Simulation summary

Within PBE0-D3(BJ)/SMD//B3LYP-D4, the aqueous cleavage of the Sc-O bond of Sc(OH)2(H2O)-OSc(OH)2(H2O) (a cluster model of Sc2O3) by HF (3 further explicit waters, etchant at 1 mol/L, a path on which the metal first binds the new group) (remark: this method missed its lab check; the change with temperature is unreliable; the metal has fewer neighbors than in many solids, so may react far more easily than its film; the metal may hold too few waters; ωB97M-V's barriers on metals are below measured ones; forms with a further bridge, which can be much lower, were left out) is found to have a log₁₀(k_TST/s⁻¹) per bond (80 °C, [etchant] = 1 M) of 5.6. Within PBEsol on rescaled r²SCAN geometries, a free-standing 1.11 nm thick (100) film of IrSi [Pnma] (12 atomic layers, both faces Si-terminated and cut 1.00 Å above the next Ir layer) (remark: not checked against measurements) is found to have an energy per atom relative to the bulk crystal at 0 K of 0.452 eV/atom and an excess energy per unit nominal surface area at 0 K of 2.86 J/m2. Within CCSD(T)//ωB97X-D3(BJ), gaseous TaH2 (name: tantalum dihydride) (remark: not checked against measurements; a ground state's spin is unsure; spin-contaminated; not a one-electron transition, so may not be a spectrum's first strong band) is found to have a vertical electron affinity of 0.98 eV. Within r²SCAN+rVV10, a shorted capacitor of polar (Pca21) Hf0.5Zr0.5O2 (001) between Ir(110) electrodes (8 cation planes thick, ordered alloy, fcc Ir strained to fit the film, abrupt single-domain model, polarization counted from cubic fluorite, polarized from bottom to top, with one O vacancy in the outermost layer at the top interface, one per 79 Å², neutral cell) (remark: not checked against measurements; includes a change in the film far from the defect) is found to have a ΔE_vac (ref. O2, 0 K, uncorrected) of 3.74 eV.